Simulation summary

crystal	space group	case	theory	remark	formation energy E_f [eV]
ordered Mo0.5W0.5Te2	No. 187	neutral vacant tellurium site (Va_Te) (next to 3 W), 24-atom simulation cell, with respect to the elemental phases	DFT (PBE)	doubtful: it includes the strain energy of another functional's geometry	2.57
TaWS3Te	No. 156	neutral tellurium-on-tungsten antisite defect (Te_W), 24-atom simulation cell, with respect to the elemental phases	DFT-LDA	doubtful: it includes the strain energy of another functional's geometry	3.97
ordered RuCl1.5Br1.5	No. 6	neutral bromine-on-chlorine antisite defect (Br_Cl) (site 5 of 6), 32-atom simulation cell, with respect to the elemental phases	PBE+D3(BJ)	-	0.18
GeSi2N4	No. 122	neutral silicon-on-germanium antisite defect (Si_Ge), 28-atom simulation cell, with respect to the elemental phases	DFT (PBE)	-	-2.27
Ga2AlAs3	No. 8	neutral arsenic-on-aluminum antisite defect (As_Al), 30-atom simulation cell, with respect to the elemental phases	PET-OMAD-S (machine-learned potential)	-	2.08
YSc2Al3N6	No. 12	neutral vacant nitrogen site (Va_N) (site 2 of 2), 36-atom simulation cell, with respect to the elemental phases	SevenNet-0 (machine-learned potential)	-	3.42
TiC (titanium(IV) carbide)	No. 194	neutral vacant titanium site (Va_Ti), C-rich environment, 32 atoms per supercell	r2SCAN+rVV10	doubtful: it includes the strain energy of another functional's geometry	7.42
ordered Hf0.2Zr0.8O2	No. 87	neutral hafnium-on-zirconium antisite defect (Hf_Zr), 45-atom simulation cell, with respect to the elemental phases	r2SCAN meta-GGA	-	-0.09
ordered Mg0.5Hg0.5S	No. 160	neutral vacant sulfur site (Va_S) (next to 1 Hg and 3 Mg), 28-atom simulation cell, with respect to the elemental phases	DFT (PBEsol)	-	2.48
Ga3Al3N5P	No. 156	neutral vacant gallium site (Va_Ga) (site 1 of 3), 36-atom simulation cell, with respect to the elemental phases	SCAN	doubtful: it includes the strain energy of another functional's geometry	4.36
In2Ga3AlN6	No. 8	neutral vacant gallium site (Va_Ga) (site 3 of 3), 24-atom simulation cell, with respect to the elemental phases	PET-OMat-S (machine-learned potential)	-	6.95
β-Si3N4	P63/m	neutral Si interstitial, 28-atom cell, Si-rich	MACE-MPA-0 (machine-learned potential)	-	4.51
Ni3PtSi4	Pm	neutral C interstitial, 32-atom cell, from the pure elements	MACE-MPA-0 (machine-learned potential)	-	2.36
ordered Ge0.75Si0.25O2	No. 5	neutral vacant oxygen site (Va_O) (site 4 of 4), 24-atom simulation cell, with respect to the elemental phases	SCAN	doubtful: it includes the strain energy of another functional's geometry	3.31
Ti2CdPb	No. 139	neutral titanium-on-cadmium antisite defect (Ti_Cd), 32-atom simulation cell, with respect to the elemental phases	r2SCAN meta-GGA	doubtful: it includes the strain energy of another functional's geometry	0.24
PbSnS2	No. 166	neutral tin-on-lead antisite defect (Sn_Pb), 28-atom simulation cell, with respect to the elemental phases	PET-MAD-S 1.6 (machine-learned potential)	-	0.55
ZrTaC2	No. 123	neutral vacant carbon site (Va_C) (next to 2 Ta and 4 Zr), 32-atom simulation cell, with respect to the elemental phases	PET-OMat-S (machine-learned potential)	-	0.92
TaWSe4	No. 187	neutral vacant tungsten site (Va_W), 24-atom simulation cell, with respect to the elemental phases	PET-OMAD-S (machine-learned potential)	doubtful: it includes the strain energy of another functional's geometry	4.57
InGaSSe	No. 187	neutral interstitial gallium (Ga_i), 32-atom simulation cell, with respect to the elemental phases	DFT-LDA	doubtful: it includes the strain energy of another functional's geometry	0.96
In3AsSb2	No. 164	neutral hydrogen interstitial defect (H_i), 24-atom simulation cell, with respect to the elemental phases	DFT (PBE)	doubtful: it includes the strain energy of another functional's geometry	0.69
CaCdBi4O12	No. 6	neutral vacant oxygen site (Va_O) (site 6 of 8), 36-atom simulation cell, with respect to the elemental phases	r2SCAN meta-GGA	doubtful: it includes the strain energy of another functional's geometry	1.18
CdScInO4	No. 160	neutral vacant indium site (Va_In), 28-atom simulation cell, with respect to the elemental phases	DFT (PBE)	-	8.11
BeNi3Al2	No. 65	neutral beryllium-on-nickel antisite defect (Be_Ni) (12-fold site), 24-atom simulation cell, with respect to the elemental phases	DFT (PBE)	-	1.14
Sc2TiSiO7	Cm	neutral O interstitial, 33-atom cell, from the pure elements	DFT (PBEsol)	doubtful: it includes the strain energy of another functional's geometry	0.71
KLiTa2O6	No. 5	neutral vacant tantalum site (Va_Ta) (site 2 of 2), 30-atom simulation cell, with respect to the elemental phases	WC	doubtful: it includes the strain energy of another functional's geometry	15.86
ordered Ga0.5In0.5N	No. 156	neutral vacant nitrogen site (Va_N) (next to 3 Ga and 1 In), 36-atom simulation cell, with respect to the elemental phases	r2SCAN meta-GGA	-	2.92
Zr2V2GeSi	No. 99	neutral vacant germanium site (Va_Ge), 24-atom simulation cell, with respect to the elemental phases	r2SCAN+rVV10	-	4.54
zinc-blende SiGe	F-43m	neutral Si vacancy, 54-atom cell, Ge-rich	r2SCAN meta-GGA	doubtful	2.58
ordered Ga0.5Al0.5P	No. 160	neutral oxygen interstitial defect (O_i), 28-atom simulation cell, with respect to the elemental phases	DFT (PBE)	-	-1.93
In2Al3As4Sb	No. 8	neutral aluminum-on-arsenic antisite defect (Al_As) (site 3 of 4), 30-atom simulation cell, with respect to the elemental phases	PET-OMat-S+D3(BJ) (machine-learned potential)	-	2.47
HfZr4	P-6m2	neutral Hf vacancy, 40-atom cell, Hf-rich	SevenNet-l3i5 (machine-learned potential)	-	1.27
Li4CaMgSi2	No. 160	neutral vacant magnesium site (Va_Mg), 32-atom simulation cell, with respect to the elemental phases	SevenNet-0 (machine-learned potential)	-	0.33